First-principles data

When a surface Ru atom (bonded to 6 Al and 4 Ru, and to N of the adsorbate; 0.1 Å above the adsorbate-free surface's top heavy atom) beside intact adsorbed aniline on bare RuAl(110) (coverage 1.00 per nm²) is calculated with RPBE ΔSCF on r2SCAN+rVV10 geometries (remark: its lab check passed, but had no case like this; its calibration, in a metal, may not carry over), the binding energy E_b of the ruthenium 3d5/2 level with respect to the Fermi energy after calibration to one experimental line is 278.82 eV.
When a surface Ru atom (bonded to O and 9 Ru, and to Cl of the adsorbate; 1.1 Å below the adsorbate-free surface's top heavy atom; one of 4 alike) beside reacted PCl3 (split into ClP (on O and Ru) and 2 × Cl (on Ru)) on Ru(0001) with one hcp-bound O atom per four top-layer Ru atoms (2×2 periodicity) (0.99 nm⁻² coverage) is calculated with PBEsol ΔSCF on r2SCAN+rVV10 geometries (remark: its lab check passed, but had no case like this; other products may be lower), the binding energy E_b of the ruthenium 3d5/2 level with respect to the Fermi energy after calibration to one experimental line is 280.12 eV and the Ru 3d5/2 binding energy shift relative to the substrate peak is 0.13 eV.